First-principles data

HSE06 predicts that a platinum dopant on a germanium site in zinc-blende Ge$_{0.5}$Si$_{0.5}$ (remark: unreliable, as a larger cell changes the relaxation energy greatly) has a mean phonon energy ħω for hole capture at q = -1 of 34 meV.